DFT results

TaNiGa in F-43m, +2% biaxial strain in the (001) plane by GGA-PBEsol → computed band gap E_g 0.16 eV
FeCd2Ag in P4/mmm, +1% biaxial strain in the (001) plane by DFT-LDA → computed band gap E_g 0.00 eV
cubic CuFr₂I₆Mo in Fm3̄m, P = 0.5 GPa by HSE (remark: not the ground state) → computed band gap E_g 1.43 eV
cubic Pt₅Y in F4̄3m, in the YAu₅ lattice by BLYP → computed band gap E_g 0.00 eV
Cu2YGaS4 in I-4 by WC → computed band gap E_g 1.51 eV
Ag2SiSn in P4/mmm, on the lattice of Ag2GaSn by HISS → computed band gap E_g 0.00 eV
orthorhombic Cs₂O₅P₂S in Imm2 by DFT-LDA → computed band gap E_g 3.91 eV
orthorhombic silicon dioxide in Ibam, -3.6% strain applied along the [100] axis by DD-RSH-CAM → computed band gap E_g 10.84 eV [measured: unstrained SiO2 (phase not stated): band gap 9.2 eV]
monoclinic CaCd₂Cs₂S₄ in C2/m, -2.4% strain applied along the [100] axis by HSE → computed band gap E_g 2.99 eV
cubic CaCu₄Pd in F4̄3m by HSE → computed band gap E_g 0.00 eV
orthorhombic Ca₂IrN₂Rh in Pmmm by TM → computed band gap E_g 0.00 eV
Ga2Se2Te in R-3m, +1% biaxial strain in the (0001) plane by rVV10 → computed band gap E_g 0.00 eV
InAl3P2Sb2 in Cm, +1.5% shear strain between [010] and [001] by GGA-PBEsol → computed band gap E_g 0.65 eV
tetragonal Bi₂Na₂O₂SSe in P4mm by GGA-PBEsol → computed band gap E_g 0.92 eV
rhombohedral Cd₄HgSeTe₄ in R3m, +0.75% isotropic strain within the (0001) plane by DFT-LDA (remark: doubtful: the gap is so narrow that the bands may be crossed or inverted) → computed band gap E_g 0.02 eV
Ag2TaAsO6 in P-1 by HSE → computed band gap E_g 3.23 eV
rhombohedral Al₄As₈Ga₃In in R3m, in the InGa₃Al₄P₈ lattice by HSE → computed band gap E_g 1.40 eV
beta-gallium monosulfide in P6₃/mmc, +2.25% strain applied along the [0001] axis by HSE06+D3(BJ) → computed band gap E_g 2.59 eV [measured: unstrained GaS (P63/mmc): band gap 2.5 eV]
hexagonal AsMgNa in P6̄m2 by r²SCAN → computed band gap E_g 0.43 eV
monoclinic F₆LiV in C2/m, +1.2% strain applied along the [001] axis by Hartree-Fock → computed band gap E_g 14.87 eV
rhombohedral Al₂BGaSb₄ in R3m by optB86b-vdW → computed band gap E_g 0.00 eV
tetragonal C₂GeSi₂Sn in I4̄m2 by DFT-LDA → computed band gap E_g 0.00 eV
L10 IrTa by HSEsol → computed band gap E_g 0.00 eV
trigonal AlAs₂In₂N in P3m1 by LAK → computed band gap E_g 0.00 eV
MgCd3Zn2Se6 in P3m1, +0.8% biaxial strain in the (11-20) plane by DD-r2SCANH → computed band gap E_g 2.22 eV
rhombohedral CsGaS₂ in R3̄m, in the CsScS₂ lattice by GGA-PBEsol → computed band gap E_g 1.35 eV
YRh4P3 in P4/mmm by DFT-LDA → computed band gap E_g 0.00 eV
tetragonal monostrontium ruthenate in I4/mcm, +0.5% isotropic strain within the (110) plane by DFT-LDA → computed band gap E_g 0.00 eV [measured: unstrained SrRuO3 (Pnma): band gap 0 eV (a metal, no gap)]
orthorhombic potassium aurate(III) in Cmcm by HSE → computed band gap E_g 3.23 eV
rhombohedral zinc(II) oxide in R3m, +4.5% strain along the [0001] axis, no transverse cell relaxation by TASK → computed band gap E_g 1.95 eV [measured: unstrained ZnO (wurtzite, P63mc): band gap 3.2 eV]
monoclinic Rh₂Ru₄TaW in C2/m by r2SCAN+SOC → computed band gap E_g 0.00 eV
trigonal Al₂Ba₃O₉Zr in P3̄m1 by HSE → computed band gap E_g 0.00 eV